aluminum arsenide (#216), tensile axis ∥ [210], all other σ_ij = 0 by DFT (r2SCAN) => Cauchy stress at 15% tensile strain 13.1 GPa, Cauchy stress at 17.5% tensile strain 14.5 GPa, Cauchy stress at 20% tensile strain 15.6 GPa, Cauchy stress at 22.5% tensile strain 16.4 GPa, Cauchy stress at 25% tensile strain 16.9 GPa, Cauchy stress at 27.5% tensile strain 17.0 GPa
layered hexagonal GaN (layers constrained to be planar) doped with 18.8% Ca on the cation sublattice and charge-compensated by 6.25% vacancies on the N sublattice, unstressed, disorder represented by a single Ga39Ca9N45 quasirandom cell by r2SCAN+rVV10 => mean Bader charge on Ga atoms 1.63 e, mean Bader charge on Ca atoms 1.42 e, mean Bader charge on N atoms -1.70 e
β-Ga2O3 (C2/m), Rh on Ga's site, octahedral Ga site, neutral by hybrid DFT (HSE06) => on-site force constant of Rh along the softest direction 32.5 eV/Å², middle eigenvalue of the on-site force-constant matrix of Rh 38.2 eV/Å², largest eigenvalue of the on-site force-constant matrix of Rh 39.6 eV/Å²
reaction Ru(C6H6)(chd)* → Ru(cyclo[CH2CHCHCHCHCH])(C6H6)* + H* on Ru(10-11), chd: 1,3-cyclohexadiene by harmonic transition-state theory on optB88-vdW//rev-vdW-DF2 (remark: the same calculation in rev-vdW-DF2 missed its lab check on barriers; an adsorbate's ring lies on the surface, and has nearly left its metal) => log10 of the backward rate constant in site⁻¹ s⁻¹ at 300 °C and unit coverages -24.0
interstitial H in amorphous In-Ga-Sn oxide (In:Ga:Sn = 4:1:1), 155-atom sample no. 5, Fermi level at the conduction band minimum, against ½H2 by HSE06 (relaxed in HSE06) (remark: a learned potential made the glass; the activation energy is too high, to judge by measurements on In-Ga-Zn oxides) => E_form,min + E_mig (long-range), charge +1 -0.16 eV
aluminum nitride, carbon-scandium pair (CN–ScAl), charge 0, spin 1/2, about C3v symmetry, nucleus: Al with 4 N at 1.88 to 1.89 Å, 4.24 Å from the atom with the most spin, mean of 6 alike by DD-PBE0 on HSE06 geometries (remark: the isotropic part lacks core polarization) => ²⁷Al Fermi contact coupling A_iso 0.61 MHz, axial part b of the aluminum-27 hyperfine interaction (A∥ = A_iso + 2b) 0.47 MHz
polar Pca2₁ Hf0.5Zr0.5O2 containing Ga on 12.5% of cation sites together with compensating O-site vacancies on 3.12% of O sites, (111) film, +2% biaxial strain, one Hf14Zr14Ga4O62 SQS, lowest-barrier unconstrained switching path found, 32 f.u. by DFT (r2SCAN) (remark: not checked against measurements; the polar phase is strongly distorted) => ferroelectric switching barrier 62.6 meV per formula unit
polar Pca2₁ Hf0.5Zr0.5O2 containing Sr on 6.25% of cation sites together with compensating O-site vacancies on 3.12% of O sites, epitaxially strained to the (001) plane of the polar phase at 0% biaxial strain, in its own lowest-energy orientation, single Hf15Zr15Sr2O62 SQS by HSE06 on r2SCAN+rVV10 geometries (remark: not checked against measurements) => energy difference from the polar Pca2_1 film, E − E_film(Pca2_1) 0.0 meV per formula unit
monoclinic hafnia (#14), tungsten-yttrium pair (WHf–YHf), charge 0, spin 1/2, about C1 symmetry, nucleus: O with 1 W at 1.92 Å, 1 Hf at 2.10 Å and 1 Y at 2.34 Å, 1.92 Å from the atom with the most spin by r2SCAN on HSE06 geometries => ¹⁷O quadrupole coupling constant -2.93 MHz, spin-up minus spin-down electron count in the atom's Voronoi cell 0.042 electrons
bare Co(0001), S atom (bonded to 3 Co of the surface) of reacted SOCl2 (split into S (on Co), O (on Co) and 2 × Cl (on Co)), coverage 1.19 per nm² by PBEsol ΔSCF on r2SCAN+rVV10 geometries (remark: not checked against measurements; other products may be lower) => ΔBE(S 2p3/2) vs. S bonded to O and 2 Cl in SOCl2(g) (adsorbate-free surface work function added) -7.99 eV
non-crystalline In-Ga oxide of metal composition In:Ga = 2:1, In atom (bonded to 6 O; to 5 O without the defect; 2.61 Å from the defect) at an O vacancy holding two H (charge +2; as one H on metal and a hydroxyl; the missing O was bonded to 2 In and 2 Ga; nearest metals Ga at 1.8 Å, Ga at 1.9 Å, In at 2.7 Å, In at 3.2 Å and Ga at 3.5 Å) by DFT (r2SCAN) (remark: not checked against measurements; a learned potential made the glass; includes a lasting rearrangement of the glass; without the cell's charged background, about 0.2 eV higher per unit of positive charge; with the core hole its sign may differ) => initial-state In 1s core-level shift (CLS) from the mean In binding energy in the defect-free film 0.13 eV, In 1s binding energy shift without final-state effects, relative to the same atom in the absence of the defect -0.39 eV
4H-silicon carbide (#186), beryllium-titanium pair (BeSi–TiSi), 4H polytype, charge 0, spin 1, on the hexagonal site of Si and the quasi-cubic site of Si, about Cs symmetry, nucleus: Si with 4 C at 1.87 to 1.90 Å, 1.87 Å from the atom with the most spin, mean of 2 alike by hybrid DFT (HSE06) (remark: rough, as it's sensitive to the k-mesh; the isotropic part lacks core polarization) => isotropic hyperfine interaction with the ²⁹Si nucleus 12.6 MHz, axial component b of the ²⁹Si hyperfine tensor (A∥ = a + 2b) -1.31 MHz
BiSbTe3 (P2/m), Pt on Sb's site, an ordered alloy by r2SCAN+rVV10 with HSE06 band edges (remark: an unsure finite-size correction; spin-orbit coupling matters here, and is left out; less sure for a partly filled d or f shell; this method missed its lab check) => transition level ε(-1/+1) measured from the VBM 0.37 eV, transition level ε(-1/+1) measured down from the CBM 0.24 eV
gas-phase protolysis Ti(NH2)CpCl2 + NH3 → Ti(NH2)2CpCl + HCl by PW6B95-D3(BJ)//ωB97X-D3(BJ) (remark: the same calculation in ωB97M-V missed its lab check on activation energies) => TS enthalpy at 298 K relative to separated reactants (singlet pathway, step 2 of 2) 67.4 kJ mol⁻¹
Al4Sb3As (#215), magnesium interstitial (Mg_i), ordered alloy by DD-RSH-CAM (remark: a lower state may be missing; the guest may have taken a host atom's site; spin-orbit coupling matters here, and is left out; this method missed its lab check) => transition level ε(0/+2) measured from the VBM 0.87 eV, transition level ε(0/+2) measured down from the CBM 0.60 eV
AlHF adsorbed on the Al/Ru termination of RuAl(110) by rev-vdW-DF2 => shortest Al–Ru bond length between adsorbate and surface 2.42 Å, d_min(Al_ads-Al_surf) 2.87 Å, shortest H–Ru bond length between adsorbate and surface 1.67 Å, Al–F bond length in the adsorbate 1.66 Å, Al–H bond length in the adsorbate 2.00 Å
hydroxylated bixbyite In2O3(111), OH_br density = 3.4 nm⁻² (br = bridging), reaction O-H* + InEt2(hmds) → O-InEt2* + SiMe3(NHSiMe3) (first ligand exchange; hmds = bis(trimethylsilyl)amido), in-plane supercell area 1.78 nm² by r2SCAN+rVV10 (remark: this method missed its lab check on barriers) => E_a (relative to the adsorbed state) 0.23 eV, apparent barrier referenced to separated reactants -1.72 eV, barrier for the back reaction of the adsorbed products 0.13 eV
monoclinic zirconium dioxide, carbon-lanthanum pair (CO–LaZr), lowest-energy structure taken separately for each charge by hybrid DFT (HSE06) (remark: its two charges lie on unlike sites or axes; not checked against measurements) => transition level ε(0/+3) measured from the VBM 3.03 eV, d(E_T − E_V)/dp, +3/0 level 12 meV/GPa, pressure coefficient of E_C − ε(+3/0) -16 meV/GPa
anatase TiO2 with 4 Mg for Ti and 8 Sb for Ti in 12 formula units, lowest arrangement found, stress-free by HSE06 on r2SCAN+rVV10 geometries (remark: the same calculation in r2SCAN+rVV10 missed its lab check; these methods wrongly put other TiO2 phases below rutile) => total energy with respect to the rutile phase 311.1 meV per formula unit
the reaction cyclo[CCCHCH2CHCCHCH]* → CCHCH2CHCCHCHC* on Pt(111) by rev-vdW-DF2 (remark: this method missed its lab check) => intrinsic activation energy of the surface step, from the adsorbed reactant 1.03 eV
N penetration into hexagonal MoSi2 through its Si-terminated (10-11) surface, 9.8 at./nm² of adsorbed N (7 per simulation cell), weakest-bound atom migrating from the shallower (≤ 2.15 Å) to the deeper (2.15–4.3 Å) subsurface region, most stable site in each, others as surface spectators by r2SCAN+rVV10 + harmonic transition-state theory on rescaled rev-vdW-DF2 geometries and vibrations (remark: not checked against measurements; the layer reconstructs the surface, and other reconstructions may be lower; a whole plane shifted sideways, so it may depend on the slab's size) => lg(k/s⁻¹) at 200 °C -16.9, lg(k/s⁻¹) at 300 °C -11.6, lg(k/s⁻¹) at 400 °C -8.0
amorphous mixed oxide of indium, gallium and zinc in the atomic proportions 2:1:3, O atom (bonded to 2 In, 1 Ga and 1 Zn; 3.56 Å from the defect) at an O vacancy (charge 0; the missing O was bonded to 1 In and 2 Zn; nearest metals Zn at 1.2 Å, In at 1.8 Å, Zn at 2.5 Å, Zn at 3.3 Å and Zn at 3.3 Å) by HSE06 on r2SCAN geometries (remark: such values missed their lab check; a learned potential made the glass) => ¹⁷O NMR quadrupolar coupling parameter C_Q 2.04 MHz
hydroxylated wurtzite ZnO(0001), with 5.6 bridging OH per nm², F atom (bonded to Cl) of intact adsorbed ClF3, coverage 0.92 per nm² by r2SCAN ΔSCF on r2SCAN+rVV10 geometries (remark: not checked against measurements; the slab has an unscreened polarization field; partly dissociated, with a bond stretched by over 18%; at best metastable, as a reacted form is lower; a bond of the surface opens; less sure, as electrons probably drifted into a level that the hole pulls down) => F 1s core-electron binding energy shift (ΔCEBE) from F attached to Cl by a bond of 1.71 Å in gaseous ClF3 -4.13 eV, final-state (screening) part of the F 1s shift (relative to F bonded to Cl in gaseous ClF3, 1.71 Å from its heavy neighbour) -2.49 eV
bare Pd(111), Cl atom (bonded to 3 Pd of the surface) of the adsorbed product of the step TiCl4 → TiCl3* + Cl*, coverage 0.95 per nm² by r2SCAN ΔSCF on r2SCAN+rVV10 geometries (remark: its lab check passed, but had no case like this; the product may have lower forms) => binding energy of the Cl 2p3/2 photoemission line (zero at the Fermi level, calibrated using one measured line) 197.96 eV
α-cristobalite SiO2(101) with 4.9 single silanols per nm², band of the rock of CH3 bonded to Si (the 2nd highest in wavenumber of 3 such; one mode per cell) at the reacting site after the step O-H* + SiMe3(OEt) → O-SiMe2(OEt)* + CH4, 1.6 nm² cell by DFT-PBEsol (remark: not checked against measurements; the product may have lower forms; rough, from few k-points) => integrated IR absorption intensity per cell, summed over both in-plane polarisations 0.1 km/mol
germanium, aluminum-nitrogen pair (AlGe–NGe), overall spin moment 1 μB when the defect charge is -1, 0 μB when it is -2 by DFT (r2SCAN) (remark: one charge is never the lowest (negative U); the carrier changes its orbital on the way; such barriers missed their lab check, and real ones can be far lower) => classical electron trapping barrier from configuration-coordinate potential energy curves, defect charge -1 before capture 0.03 eV, electron capture barrier from Marcus theory (initial charge state -1) 0.02 eV, non-radiative hole-capture barrier by Marcus theory, starting from charge state -2 0.02 eV
α-Al2O3 (R-3c), Ca on Al's site next to Cl on O's site, charge +2, spin 1, about C1 symmetry, nucleus: O with 3 Al at 1.85 to 1.93 Å, 1 Ca at 2.09 Å and 1 O at 2.11 Å, 2.11 Å from the atom with the most spin by r2SCAN on HSE06 geometries => ¹⁷O quadrupole coupling constant -4.91 MHz, spin-up minus spin-down electron count in the atom's Voronoi cell 0.350 electrons
gaseous Rh(acac), name: (acetylacetonato)rhodium by binary-encounter-Bethe (BEB) theory on G0W0 levels//ωB97X-D3(BJ) (remark: not checked against measurements; a ground state's spin is unsure; spin-contaminated) => electron-impact ionization rate constant (Maxwellian EEDF, T_e = 2 eV) 1.6e-15 m³/s, electron-impact ionization rate constant (Maxwellian EEDF, T_e = 3 eV) 9.1e-15 m³/s, electron-impact ionization rate constant (Maxwellian EEDF, T_e = 5 eV) 4.4e-14 m³/s, electron-impact ionization rate constant (Maxwellian EEDF, T_e = 10 eV) 1.9e-13 m³/s
carbon (#227), sulfur-hydrogen pair (S_C–H_i), overall spin moment 0 μB when the defect charge is +1, 1 μB when it is 0 by hybrid DFT (HSE06) (remark: the carrier changes its orbital on the way; such barriers missed their lab check, and real ones can be far lower) => electron capture barrier from Marcus theory (initial charge state +1) 0.34 eV
cubic Y2O3 (Ia-3), interstitial O next to interstitial O, charge 0, C1 symmetry, atom: the defect's O with the longer distance to its nearest O, with 1 O and 3 Y as neighbours by DFT (r2SCAN) => highest single-atom vibrational wavenumber with all other atoms frozen 681 cm⁻¹, Einstein wavenumber along the intermediate principal axis (all other atoms fixed) 482 cm⁻¹, Einstein-oscillator wavenumber ν̃_E for one atom vibrating along its axis of smallest force constant in an otherwise rigid lattice 304 cm⁻¹
heavily Cd-doped GaAlAs2 (P-4m2) with 3.12% substitution on the Ga sublattice (3.4×10²⁰ cm⁻³), ordered alloy host at its undoped r2SCAN lattice constants, with a periodic neutral impurity array by DFT (r2SCAN) (remark: the same calculation in HSE06 missed its lab check) => change in conductivity effective mass on including SOC (pristine host, rigid-band model, same hole density) 23 %
amorphous mixed oxide of indium, gallium and zinc in the atomic proportions 1:3:6, O atom (bonded to 4 Zn; 3.34 Å from the defect) at interstitial H (charge +1; as a hydroxyl; nearest metals Zn at 2.5 Å, Ga at 2.7 Å, In at 2.8 Å, Zn at 3.0 Å and Zn at 3.1 Å) by HSE06 on r2SCAN geometries (remark: such values missed their lab check; a learned potential made the glass) => ¹⁷O NMR quadrupolar coupling parameter C_Q -2.51 MHz